When K2SrSnTe4 in I-42m is calculated with GGA-PBEsol (remark: without LO-TO splitting), the highest phonon wavenumber at q = 0 (without LO–TO splitting) is 175 cm-1.